Simulation summary

Zn₇S₄Se₃ in R3m, No. 160, R3m-ordered, unlike-pair fraction 29% by DFT (PBEsol) → relative energy vs. the R3m ordering with 14% heteroatomic pairs 0.094 meV atom⁻¹
Al₃Ga₄As₇ in R3m, No. 160, R3m-ordered, unlike-pair fraction 29% by GFN1-xTB (tight binding) → relative energy vs. the R3m ordering with 14% heteroatomic pairs -7.292 meV atom⁻¹
Ga₃Al₄As₇ in R3m, No. 160, R3m-ordered, unlike-pair fraction 29% by DFT (PBE) → relative energy vs. the R3m ordering with 14% heteroatomic pairs 0.728 meV atom⁻¹